r2SCAN gives Nb2NiPd9 [P4/mmm] a DOS(E<sub>F</sub>) of 0.37 per eV per atom.
r2SCAN gives La<sub>2</sub>CeCuS<sub>5</sub> [Cmc2<sub>1</sub>, no. 36] a DOS(E<sub>F</sub>) of 0.30 per eV per atom.
r2SCAN+rVV10 gives LaPtSb [P6<sub>3</sub>mc, no. 186] a DOS(E<sub>F</sub>) of 0.20 per eV per atom.
r2SCAN predicts that SrCo<sub>2</sub>As<sub>2</sub> [I4/mmm, no. 139] has a DOS(E<sub>F</sub>) of 0.51 per eV per atom.
r2SCAN predicts that HfRhPdCu [Pmmm, no. 47] has a DOS(E<sub>F</sub>) of 0.17 per eV per atom.
r2SCAN+rVV10 gives PdGeTe<sub>4</sub> [P2/m, no. 10] a DOS(E<sub>F</sub>) of 0.42 per eV per atom.
r2SCAN predicts that TaRuRh<sub>2</sub> [P4/mmm, no. 123] has a DOS(E<sub>F</sub>) of 0.75 per eV per atom.
r2SCAN predicts that LaNi [Cmcm, no. 63] has a DOS(E<sub>F</sub>) of 0.79 per eV per atom.
r2SCAN+rVV10 gives YbSc<sub>2</sub>Bi [Cmcm, no. 63] a DOS(E<sub>F</sub>) of 0.64 per eV per atom.
r2SCAN gives CeScGe [I4/mmm, no. 139] a DOS(E<sub>F</sub>) of 0.79 per eV per atom.
r2SCAN predicts that YAuSi [P-6m2, no. 187] has a DOS(E<sub>F</sub>) of 0.49 per eV per atom.
r2SCAN gives ScPtCuAl [F-43m, no. 216] a DOS(E<sub>F</sub>) of 0.43 per eV per atom.
r2SCAN gives Sr<sub>2</sub>Pt<sub>7</sub>AlP<sub>3</sub> [I-4m2, no. 119] a DOS(E<sub>F</sub>) of 0.33 per eV per atom.
r2SCAN predicts that EuPdH3 [Pm-3m] has a DOS(E<sub>F</sub>) of 0.26 per eV per atom.
r2SCAN+U+rVV10 gives BaAgMnCl<sub>6</sub> [P-31c, no. 163] a DOS(E<sub>F</sub>) of 0.21 per eV per atom.
r2SCAN gives Zr3NbCo8 [R3m] a DOS(E<sub>F</sub>) of 0.78 per eV per atom.
r2SCAN predicts that Cs2Al2GeSi [P4mm] has a DOS(E<sub>F</sub>) of 0.17 per eV per atom.
r2SCAN gives YPd<sub>3</sub>Al<sub>2</sub> [P6<sub>3</sub>/mmc, no. 194] a DOS(E<sub>F</sub>) of 0.37 per eV per atom.
r2SCAN predicts that EuAuCd [Pnma] has a DOS(E<sub>F</sub>) of 0.70 per eV per atom.
r2SCAN gives SrRhGa3 [I4mm] a DOS(E<sub>F</sub>) of 0.53 per eV per atom.
r2SCAN predicts that LaPd<sub>2</sub>In<sub>3</sub> [P6/mmm, no. 191] has a DOS(E<sub>F</sub>) of 0.45 per eV per atom.
r2SCAN predicts that Lu5Pb3 [P63/mcm] has a DOS(E<sub>F</sub>) of 0.49 per eV per atom.
r2SCAN gives La<sub>3</sub>Ir<sub>2</sub>Ga<sub>9</sub> [Immm, no. 71] a DOS(E<sub>F</sub>) of 0.42 per eV per atom.
r2SCAN predicts that Y<sub>3</sub>Au<sub>2</sub>Ga<sub>9</sub> [Immm, no. 71] has a DOS(E<sub>F</sub>) of 0.28 per eV per atom.
r2SCAN predicts that Y<sub>8</sub>NiCu<sub>2</sub> [C2/m, no. 12] has a DOS(E<sub>F</sub>) of 0.76 per eV per atom.
r2SCAN gives MgNiRh [Imma, no. 74] a DOS(E<sub>F</sub>) of 0.64 per eV per atom.
r2SCAN gives Hf<sub>5</sub>Co<sub>6</sub>Zn [Immm, no. 71] a DOS(E<sub>F</sub>) of 0.32 per eV per atom.
r2SCAN predicts that Mg7Zr [P-6m2] has a DOS(E<sub>F</sub>) of 0.57 per eV per atom.
r2SCAN predicts that La<sub>2</sub>RhPdAs<sub>2</sub>O<sub>2</sub> [P-4m2, no. 115] has a DOS(E<sub>F</sub>) of 0.40 per eV per atom.
r2SCAN gives Mg<sub>2</sub>Zr<sub>2</sub>Ir<sub>3</sub> [R-3m, no. 166] a DOS(E<sub>F</sub>) of 0.49 per eV per atom.
r2SCAN gives LaZrNi<sub>10</sub> [Pmmm, no. 47] a DOS(E<sub>F</sub>) of 0.71 per eV per atom.
r2SCAN predicts that TiV4Mo5 [P4/mmm] has a DOS(E<sub>F</sub>) of 0.91 per eV per atom.